Calculated properties

Calculations on defect chalcopyrite cadmium indium selenide (space group I-4, #82) with rSCAN (remark: doubtful: it includes the strain energy of another functional's geometry) yield a formation enthalpy of -0.72 eV atom⁻¹. Calculations on AuAg₂Sb (space group P3m1, #156) with SevenNet-0 (machine-learned potential) (remark: doubtful: it relaxed to a cell whose proportions differ from the given one's by over 8%) yield a formation enthalpy of 0.10 eV atom⁻¹. Calculations on inverse perovskite Ba₃PbO with DFT (PBEsol) yield a formation enthalpy of -1.47 eV atom⁻¹. With PBE+SOC, we obtain for damiaoite (PtIn₂) a formation enthalpy of -0.45 eV atom⁻¹. Calculations on vacancy-ordered double perovskite cesium tellurium chloride (space group Fm-3m, #225) with DFT (PBEsol) yield a formation enthalpy of -1.39 eV atom⁻¹. As measured, Rb2SiF6 (Fm-3m) has a formation enthalpy of -3.268 eV/atom (single crystal, 298 K). Calculations on rubidium hexafluorosilicate (Rb₂SiF₆) (space group Fm-3m, #225) with optB86b-vdW (remark: doubtful: it includes the strain energy of another functional's geometry) yield a formation enthalpy of -3.29 eV atom⁻¹. With DFT (PBEsol), we obtain for IrRhAl₂ (space group P4/mmm, #123) (superlattice with a 2 + 2 repeat) a formation enthalpy of -1.01 eV atom⁻¹. With SevenNet-0 (machine-learned potential), we obtain for CoNi3Al4 (space group Im-3m) a formation enthalpy of -0.66 eV atom⁻¹.